DFT results

Q: What does r2SCAN+rVV10 give for a single Ru adatom on one layer of pseudomorphic Ni on Cu(100) (remark: not checked against measurements; the adatom is metastable, as it's lower once it enters or rearranges the surface; the added element's arrangement is assumed)?
A: The adatom migration barrier for hopping in the most favorable direction is 0.991 eV and the exchange-mechanism migration barrier of the adatom at the surface is 0.709 eV.